Calculations on CaPbS₂ (P4/mmm) (in the CaPbSe₂ lattice) with PW91 yield a calculated minimum direct band gap of 1.079 eV.
Calculations on InGaAlSb₃ (Imm2) (sheared by +4.5% between the [010] and [100] axes) with HSE06@PBE yield a calculated minimum direct band gap of 0.753 eV.
Calculations on Sr2HfPbO6 (P4/m) with r2SCANh yield a calculated minimum direct band gap of 2.967 eV.
Calculations on GeSi₂O₆ (C2) (-2% uniaxial strain parallel to [100]) with PBE0@PBE yield a calculated minimum direct band gap of 7.304 eV.
Calculations on In₂AlN₃ (P3m1) ((101̄0) biaxial strain, ε_∥ = +2%, ε_⊥ = 0) with DFT-PBEsol (remark: doubtful: the gap is so narrow that the bands may be crossed or inverted) yield a calculated minimum direct band gap of 0.043 eV.
Experiment gives unstrained MgSiO3 (enstatite, Pbca) a band gap of 8.8 eV (300 K, normal-incidence specular reflectance). Calculations on high-temperature clinoenstatite (MgSiO₃) (C2/c) (biaxially strained by +1% in the (010) plane) with DFT (r2SCAN) yield a calculated minimum direct band gap of 5.377 eV.
Calculations on CdSnO2 (P4/nmm) with DFT (LDA) yield a calculated minimum direct band gap of 1.152 eV.
Calculations on BiTaSe₄ (I4₁/a) with DFT (LDA) yield a calculated minimum direct band gap of 0.447 eV.
Calculations on ilmenite-type NaBiO₃ with GLLB-SC yield a calculated minimum direct band gap of 3.226 eV.
Calculations on ordered WS₁.₅Se₀.₅ (Pmm2) (+2% uniaxial strain parallel to [001]) with HSE06@PBE yield a calculated minimum direct band gap of 1.746 eV.
Calculations on PbMgS₂ (R3m) (pressurized to 1.5 GPa) with DFT (LDA) yield a calculated minimum direct band gap of 1.585 eV.
Calculations on Bi2O2Te (R3m) (at 4 GPa) with HSE06@PBE yield a calculated minimum direct band gap of 0.735 eV.